Simulation summary

Calculations on tetragonal MgRh2Sb in #123 with r²SCAN yield a mean imaginary part of the interband dielectric function from 800 to 2500 nm of 19.

With r2SCAN+rVV10, we obtain for tetragonal Pd5SbSe2 in #139 a reflectivity for light of wavelength 450 nm of 57 %, a reflectivity for light of wavelength 550 nm of 60 %, a reflectivity for light of wavelength 633 nm of 56 % and a reflectivity for light of wavelength 650 nm of 55 %.

Calculations on tetragonal V2CoRh in #123 with r²SCAN yield a resistivity × MFP, worst axis of 12.4 ×10⁻¹⁶ Ω m².

Calculations on rhombohedral TlCrS2 in #160 with r²SCAN yield a ΔEf of -0.84 eV/atom.

With r2SCAN+rVV10, we obtain for monoclinic Ca3BiP in #12 an average Ca Bader charge of 1.38 e, an average Bi Bader charge of -2.05 e and an average P Bader charge of -2.08 e.

With r²SCAN, we obtain for orthorhombic YNiZn in #62 an ε2^inter(0.5 eV) of 64, an ε2^inter(0.75 eV) of 61, an ε2^inter(1 eV) of 39, an ε2^inter(1.25 eV) of 32, an ε2^inter(1.5 eV) of 25 and an ε2^inter(2 eV) of 19.

With r2SCAN shifted to the HSE06 gap, we obtain for cubic Mg6Bi2AsN in #225 an α_dir(589 nm) of 26 per μm and an ideal solar cell efficiency η (thickness L = 0.5 μm, direct absorption) of 22.9 %.

With r²SCAN, we obtain for tetragonal FeNi2Ir in #119 a Fe spin moment magnitude (with SOC) of 3.11 μB.

With r²SCAN, we obtain for Ag2Cr3NbS8 in P1 an Ag 4d orbital occupancy per atom of 9.8, a VBM-referenced center of mass of the occupied Ag 4d partial DOS of -3.25 eV, a Cr 3d orbital occupancy per atom of 4.7, a VBM-referenced center of mass of the occupied Cr 3d partial DOS of -2.10 eV, a Nb 4d orbital occupancy per atom of 3.7 and a S 3p orbital occupancy per atom of 4.6.

Calculations on tetragonal Ni5PtSn2 in #139 with r²SCAN yield a Ni-3d N(EF) per eV per Ni atom of 0.60, a Pt-5d N(EF) per eV per Pt atom of 0.25, a Sn-5s N(EF) per eV per Sn atom of 0.002 and a Sn-5p N(EF) per eV per Sn atom of 0.062.

Calculations on monoclinic La3Ni4Ga2 in #12 with r²SCAN yield a La 5d orbital occupancy per atom of 2.3, an occupied La 5d band center relative to the Fermi level of -2.15 eV, a La 4f orbital occupancy per atom of 0.2, an occupied La 4f band center relative to the Fermi level of -1.61 eV, a Ni 3d orbital occupancy per atom of 8.8 and an occupied Ni 3d band center relative to the Fermi level of -1.89 eV.

With r²SCAN, we obtain for Cs2ReH9 in P-62m a conduction-band effective mass parallel to the ab plane of 3.0 m_e and a me* along c of 0.69 m_e.

Calculations on tetragonal Pd5AuIn4 in #123 with r²SCAN yield an average Pd Bader charge of -0.48 e, an average Au Bader charge of -0.26 e and an average In Bader charge of 0.66 e.

With r²SCAN, we obtain for tetragonal SrZn4Ga3 in #123 (remark: metallic, and in good metals electrons carry most of the heat) a bulk-to-shear modulus ratio of 2.20, a longitudinal acoustic velocity of 4.10 km s⁻¹, a vt of 2.18 km s⁻¹, an average acoustic velocity of 2.44 km s⁻¹, a Debye temperature TD of 272 K and a minimal lattice thermal conductivity (k_min) of 0.66 W m⁻¹ K⁻¹.

Calculations on trigonal Hf3CN2 in #164 with r²SCAN yield a G of 187 GPa, an E of 454 GPa, a Poisson's ratio ν of 0.22, a density ρ of 13.4 g/cm^3, a modulus of hydrostatic compression of 266 GPa and an AU of 0.09.

Calculations on rhombohedral thallium hafnium bromide in #148 with r2SCAN+rVV10 shifted to the HSE06 gap yield a refractive index extrapolated to infinite wavelength of 2.12, a high-frequency dielectric constant of 4.48, a refractive index at 589 nm of 2.20, a long-wavelength Δn of 0.023, a Δn at 589 nm of 0.027 and an Abbe number of 18.

Calculations on hexagonal Sc3Ni2RuGa3 in #189 with r²SCAN (remark: metallic, and in good metals electrons carry most of the heat) yield a bulk-to-shear modulus ratio of 2.61, a longitudinal acoustic velocity of 5.38 km s⁻¹, a vt of 2.71 km s⁻¹, an average acoustic velocity of 3.04 km s⁻¹, a Debye temperature TD of 361 K and a minimal lattice thermal conductivity (k_min) of 0.96 W m⁻¹ K⁻¹.

Calculations on orthorhombic Cr(NH3)F3 in #39 with HSE06 yield a size of the largest magnetic moment inside any chromium atomic sphere of 2.41 μB.

Calculations on orthorhombic Sc5Bi3 in #62 with r²SCAN yield a G of 36.0 GPa, an E of 91.9 GPa, a Poisson's ratio ν of 0.28, a density ρ of 7.16 g/cm^3, a modulus of hydrostatic compression of 68.5 GPa and an AU of 0.02.

Calculations on triclinic Y2Sn3 in #2 with r²SCAN yield an Y 4d orbital occupancy per atom of 2.2, an occupied Y 4d band center relative to the Fermi level of -2.26 eV, a Sn 5s orbital occupancy per atom of 1.4, an occupied Sn 5s band center relative to the Fermi level of -7.53 eV, a Sn 5p orbital occupancy per atom of 2.8 and an occupied Sn 5p band center relative to the Fermi level of -2.76 eV.

With r2SCAN shifted to the HSE06 gap, we obtain for Na3Li2PuO6 in C2/m a refractive index extrapolated to infinite wavelength of 2.02, a high-frequency dielectric constant of 4.07, a refractive index at 589 nm of 2.11, a long-wavelength Δn of 0.051, a Δn at 589 nm of 0.065 and an Abbe number of 13.

Calculations on cubic Fr2RbPbF6 in #225 with HSE06 yield a calculated energy gap of 1.43 eV.

With r²SCAN, we obtain for orthorhombic LaCu3Al2 in #63 an Al 3p orbital occupancy per atom of 2.6 and an occupied Al 3p band center relative to the Fermi level of -3.10 eV.

Calculations on monoclinic C14H11N3O4 in #4 with r2SCAN+rVV10 yield a volume of 9.4 Å3/atom.